DFT results

Within LAK on r2SCAN geometries, an O atom (bonded to 2 In and 1 Ga; to 2 In, 1 Ga and 1 Zn without the defect; 3.99 Å from the defect) at interstitial H (charge -1; as a hydroxyl; nearest metals Ga at 2.4 Å, In at 2.5 Å, Zn at 2.7 Å, In at 2.9 Å and In at 3.0 Å) in a-InGaZnO4 (low density, 4.75 g/cc) (remark: such values missed their lab check; a learned potential made the glass; metals trap two of the electrons, and in HSE06 such forms are almost never as stable as charge +1) is found to have a ¹⁷O C_Q of 2.30 MHz.